DFT results

formula, symmetry, method, result
AlGaIn2O6, R3, GGA-PBEsol, direction-averaged hole mass mh (harmonic mean) 1.869 m₀
NbSb2Ta, Cc, PET-OMat-S+D3(BJ) (machine-learned potential), E_f -0.1 eV atom⁻¹